compound	method	energy relative to the Ia-3 structure [meV/atom]
rhombohedral In2O3	PBEsol	24.64